First-principles data

When TaNb7 [I4/mmm, #139] is calculated with HSE06, the density of states within about 0.2 eV of the Fermi level is 1.174 states/eV per atom, the shear modulus (Hill average) is 27.66 GPa, the Young's modulus (Hill average) is 79.05 GPa, the elastic constant C11 is 215.1 GPa, the elastic constant C12 is 196.1 GPa and the elastic constant C13 is 145.2 GPa.
When C2N2S3 [Pnma, #62] (at p = 8 GPa) is calculated with evGW0@r²SCAN, the theoretical band gap is 4.12 eV.
When Sc4GaN5 [I-4m2] is calculated with r²SCAN, the hole mass (harmonic mean over directions) is 1.440 m_e, the shear modulus (Hill average) is 51.06 GPa, the Young's modulus (Hill average) is 137.9 GPa, the elastic constant C11 is 252.5 GPa and the elastic constant C12 is 75.64 GPa.
We ran LDA on AgCo5Al6 [Cmmm] and found that its density of states within about 0.4 eV of the Fermi level is 0.583 states/eV per atom, its spin polarisation near the Fermi level is 6.38 % and its largest spin moment on one atom is 0.312 μB.
We ran LDA on HfZr2S5Te [P1, #1] (P1 chemical order, 44% hetero-pairs) (remark: doubtful: it includes the strain energy of another functional's geometry) and found that its energy relative to the P1 order with 67% unlike pairs is 0.349 meV/atom.
When Sn5PbSe8 [C2/m, #12] is calculated with r²SCAN+rVV10, the volume is 26.6 Å³/atom.
When Heusler ScPt2Al is calculated with LDA (VWN), the density of states within about 0.2 eV of the Fermi level is 0.451 states/eV per atom and the mean Fermi velocity is 7.235 10⁵ m/s.
We ran PBEsol on Fe5RhPt2 [P3m1] and found that its net moment is 1.78 μB/atom.
We ran PBEsol on Ta6MoW4Ir [Imm2, #44] and found that its density of states within about 0.4 eV of the Fermi level is 0.499 states/eV per atom.
When NbWCo9Cu [R3m, #160] is calculated with LDA, the net moment is 0.67 μB/atom.
We ran PET-OMAD-S (machine-learned potential) on B3Al4As6Bi [Imm2, #44] and found that its energy of formation is 0.02 eV/atom.
When CdP2 [Pna21] is calculated with HSE06, the longest distance from Cd to its first shell of neighbours is 2.620 Å.
We ran PBEsol+U on Cu2HgSiSSe3 [Cm, #8] and found that its theoretical smallest direct gap is 0.352 eV.
We ran r²SCAN on Pd2Sn [Cmc21, #36] and found that its volume is 17.2 Å³/atom.
We ran PBEsol on LaMn2Sn2 [I4/mmm, #139] (remark: not the ground state) and found that its net moment is 1.40 μB/atom.
We ran LDA on KInBiH [P3m1] (remark: doubtful: the gap is so narrow that the bands may be inverted) and found that its mean electron mass is 0.04 m_e.